Calculated properties

With HSE06, we obtain for SbB3O6 [C2] (wavelength: 546) a refractive index at 546 nm on HSE06's bands of 1.81 and a birefringence at 546 nm on HSE06's bands of 0.160.